Compound & System & Functional & Remark & Zn 2p core-level binding energy shift relative to the Zn average in the defect-free film [eV] \\
\hline
a-InGaZnO4 at a low density of 5.24 g/cm³ & Zn atom (neighbours O at 1.93, 1.98 and 2.08 Å; H at 1.60 Å; nearest metal Ga at 2.94 Å; 1.6 Å from the defect) at interstitial H (charge -1; as H on metal; nearest metals Zn at 1.6 Å, Zn at 1.7 Å, Ga at 2.7 Å, Zn at 3.1 Å and In at 3.1 Å) & r2SCAN ΔSCF & not checked against measurements; a learned potential made the glass; usually not the lowest form at this charge; without the cell's charged background, about 0.2 eV higher per unit of positive charge & -0.39 \\